{"compound": "Nb⁺ + F⁻ ion-pair channel in gas-phase electron–NbF collisions", "method": "r2SCAN-D4//ωB97X-D3(BJ)", "remark": "not checked against measurements; an atom's spin-orbit lowering may be too small", "thermochemical threshold E_th(0 K) [eV]": 9.62}
{"compound": "gas-phase ion-pair formation e⁻ + Zr(OEt) → Zr⁺ + OEt⁻ + e⁻", "method": "B2GP-PLYP-D3(BJ)//ωB97X-D3(BJ)", "remark": "not checked against measurements; spin-contaminated; an atom's spin-orbit lowering may be too small", "thermochemical threshold E_th(0 K) [eV]": 9.75}
{"compound": "gas-phase dissociative ionization e⁻ + AlCl(SMe) → Al(SMe)⁺ + Cl + 2 e⁻", "method": "r2SCAN-D4//ωB97X-D3(BJ)", "remark": "not checked against measurements", "thermochemical threshold E_th(0 K) [eV]": 11.66}
{"compound": "OH⁻ formation from gaseous FeO(OH) by electron-induced ion-pair dissociation, leaving FeO⁺", "method": "ωB97M-V//ωB97X-D3(BJ)", "remark": "not checked against measurements; a ground state's spin is unsure", "thermochemical threshold E_th(0 K) [eV]": 10.73}
{"compound": "gas-phase dissociative ionization e⁻ + triaz → (CH3)2CHNN⁺ (as loosely held pieces) + NiPr + 2 e⁻", "system": "parent molecule: the neutral radical of the 1,3-diisopropyltriazenido ligand", "method": "r2SCAN-D4//ωB97X-D3(BJ)", "remark": "not checked against measurements", "thermochemical threshold E_th(0 K) [eV]": 8.42}
{"compound": "ion-pair production in the gas phase (e + NbF2Cl2 → NbF2Cl⁺ + Cl⁻ + e)", "method": "CCSD(T)//ωB97X-D3(BJ)", "remark": "not checked against measurements", "thermochemical threshold E_th(0 K) [eV]": 8.86}
{"compound": "gas-phase DEA reaction WF6 + e⁻ → WF5 + F⁻", "method": "B2GP-PLYP-D3(BJ)//ωB97X-D3(BJ)", "remark": "not checked against measurements", "thermochemical threshold E_th(0 K) [eV]": 1.71}
{"compound": "gas-phase DEA reaction CuO2 + e⁻ → CuO + O⁻", "method": "CCSD(T)//ωB97X-D3(BJ)", "remark": "not checked against measurements; a ground state's spin is unsure", "thermochemical threshold E_th(0 K) [eV]": 1.07}
{"compound": "e + ZrF2Cl2 → Cl + ZrF2Cl+ + 2e (dissociative ionization, gas phase)", "method": "PBE0-D3(BJ)//ωB97X-D3(BJ)", "remark": "not checked against measurements", "thermochemical threshold E_th(0 K) [eV]": 12.87}
{"compound": "gas-phase dissociative electron attachment e⁻ + Ta(allyl)Cl4 → TaCl4 + allyl⁻", "method": "PBE0-D3(BJ)//ωB97X-D3(BJ)", "remark": "not checked against measurements", "thermochemical threshold E_th(0 K) [eV]": 1.44}
{"compound": "gas-phase dissociative ionization e⁻ + Ga(C5Me5)Me2 → GaMe2⁺ + C5Me5 + 2 e⁻", "method": "ωB97M-V//ωB97X-D3(BJ)", "remark": "not checked against measurements", "thermochemical threshold E_th(0 K) [eV]": 8.56}
{"compound": "gas-phase dissociative electron attachment e⁻ + HfCl2(NMe2)2 → HfCl(NMe2)2⁻ + Cl", "method": "ωB97M-V//ωB97X-D3(BJ)", "remark": "not checked against measurements", "thermochemical threshold E_th(0 K) [eV]": 5.07}
{"compound": "gas-phase dissociative electron attachment e⁻ + PH2Me → PH2 + CH3⁻", "method": "CCSD(T)//ωB97X-D3(BJ)", "remark": "not checked against measurements", "thermochemical threshold E_th(0 K) [eV]": 2.92}
{"compound": "gas-phase dissociative ionization e⁻ + SiCl2(SMe) → SiCl(SMe) + Cl⁺ + 2 e⁻", "method": "r2SCAN-D4//ωB97X-D3(BJ)", "remark": "not checked against measurements", "thermochemical threshold E_th(0 K) [eV]": 16.12}
{"compound": "ion-pair production in the gas phase (e + SbHF2 → SbHF⁺ + F⁻ + e)", "method": "r2SCAN-D4//ωB97X-D3(BJ)", "remark": "not checked against measurements", "thermochemical threshold E_th(0 K) [eV]": 10.15}
{"compound": "Sn(OH)2⁻ + Cl dissociation channel of electron attachment to an isolated SnCl(OH)2 molecule", "method": "B2GP-PLYP-D3(BJ)//ωB97X-D3(BJ)", "remark": "not checked against measurements", "thermochemical threshold E_th(0 K) [eV]": 1.23}
{"compound": "fragmentation of a free La(NH2) molecule into La⁺ + NH2⁻ by inelastic electron scattering", "method": "ωB97M-V//ωB97X-D3(BJ)", "remark": "not checked against measurements; an atom's spin-orbit lowering may be too small", "thermochemical threshold E_th(0 K) [eV]": 8.90}
{"compound": "gas-phase dissociative ionization e⁻ + IrMeF2 → IrF2 + CH3⁺ + 2 e⁻", "method": "PBE0-D3(BJ)//ωB97X-D3(BJ)", "remark": "not checked against measurements", "thermochemical threshold E_th(0 K) [eV]": 12.50}
{"compound": "the gas-phase dissociative ionization e⁻ + CFCl2I → CFClI⁺ + Cl + 2 e⁻", "method": "PBE0-D3(BJ)//ωB97X-D3(BJ)", "thermochemical threshold E_th(0 K) [eV]": 10.99}
{"compound": "gas-phase dissociative ionization e⁻ + AlH3(NHMe2) → AlH3 + HNMe2⁺ + 2 e⁻", "method": "r2SCAN-D4//ωB97X-D3(BJ)", "remark": "not checked against measurements", "thermochemical threshold E_th(0 K) [eV]": 9.34}
{"compound": "the gas-phase dissociative electron attachment e⁻ + InH2Cl → InHCl⁻ + H", "method": "ωB97M-V//ωB97X-D3(BJ)", "remark": "not checked against measurements", "thermochemical threshold E_th(0 K) [eV]": 0.77}
{"compound": "e + CFBr2 → Br + CFBr+ + 2e (dissociative ionization, gas phase)", "method": "PBE0-D3(BJ)//ωB97X-D3(BJ)", "remark": "not checked against measurements", "thermochemical threshold E_th(0 K) [eV]": 11.82}
{"compound": "WOI2⁻ + O dissociation channel of electron attachment to an isolated WO2I2 molecule", "method": "CCSD(T)//ωB97X-D3(BJ)", "remark": "not checked against measurements; some of this molecule's thresholds have a large triples correction", "thermochemical threshold E_th(0 K) [eV]": 4.87}
{"compound": "gas-phase dissociative electron attachment e⁻ + SiMe3(dmp) → SiMe2(dmp)⁻ + CH3", "system": "dmp: 3-dimethylaminopropyl", "method": "B2GP-PLYP-D3(BJ)//ωB97X-D3(BJ)", "remark": "not checked against measurements", "thermochemical threshold E_th(0 K) [eV]": 2.98}